Calculated properties

rhombohedral Cm6ZrO12 in No. 148; HSE06; calculated electronic band gap 0.00 eV
monoclinic AcScGeO5 in No. 15; r2SCAN shifted to the HSE06 gap; optical absorption edge at 1 μm⁻¹ (direct transitions only) 5.51 eV; calculated absorption onset energy minus bandgap 0.17 eV; optical absorption edge at 10 μm⁻¹ (direct transitions only) 6.55 eV; absorption coefficient at 589 nm from direct transitions 0.00 per μm; maximum theoretical PV efficiency for a 0.5-micrometer-thick absorber (direct absorption only) 0.0 %
cubic K2ThIrO6 in No. 225; r2SCAN; E_above_hull 28 meV atom⁻¹; atomization energy per atom 5.31 eV/atom; ρ 6.67 g/cm^3; E_form (SOC) -2.143 eV/atom
Y6IrSe5 in C2/m; r2SCAN; average Bader volume per Y atom 16.0 Å^3; average Bader volume per Ir atom 37.1 Å^3; average Bader volume per Se atom 32.8 Å^3
orthorhombic YPtIn2 in No. 63; r2SCAN; unscreened plasma energy of the conduction electrons 3.93 eV; smallest eigenvalue of the unscreened plasma frequency tensor 3.32 eV; lowest bulk plasmon energy 12.64 eV; plasmonic figure of merit −ε′/ε″ at 633 nm 0.08; solar absorptance of an opaque sample 44 %; luminous transmittance of a 10 nm thick film 24 %
hexagonal Ta2PdGa3 in No. 194; r2SCAN; L* value 76; a* coordinate in CIELAB color space 0.00; CIELAB b* (+ yellow, − blue) -2; CIELAB chroma C* 2
monoclinic LiIn2NpCl6 in No. 12; r2SCAN+rVV10; unsigned on-site spin magnetic moment (Np, w/ SOC) 3.53 Bohr magnetons; total ms (with SOC) 3.88 μB per formula unit
Cu in P6/mmm; r2SCAN; distance between nearest copper atoms 2.35 Å
tetragonal TlBiSnCl6 in No. 102; r2SCAN+rVV10; calculated spin-orbit-corrected direct band-gap energy 1.81 eV
orthorhombic Pd8In2As in No. 71; r2SCAN; Pd 4d projected DOS at the Fermi level (states/eV per Pd atom) 0.30; In 5s projected DOS at the Fermi level (states/eV per In atom) 0.076; In 5p projected DOS at the Fermi level (states/eV per In atom) 0.40; As 4s projected DOS at the Fermi level (states/eV per As atom) 0.051; As 4p projected DOS at the Fermi level (states/eV per As atom) 0.54
Ca2Pt3CuAs4 in P-4m2; r2SCAN; Pt–As nearest-neighbor distance 2.45 Å; Cu–As nearest-neighbor distance 2.55 Å; Ca–As nearest-neighbor distance 3.25 Å
triclinic C17H14FeO3 in No. 2; HSE06; calculated electronic band gap 3.25 eV